Computed values

Task: estimate the rev-vdW-DF2 result for V₂Pt (space group Fmmm).
Answer: formation energy per atom -0.34 eV atom⁻¹

Q: What does GFN1-xTB (tight binding) give for Ge₂Si (space group P-3m1) (ε_biax = -1.5% in the (0001) plane) (remark: doubtful: the gap is so narrow that the bands may be crossed or inverted)?
A: The computed lowest direct band-gap energy E_dir is 0.062 eV.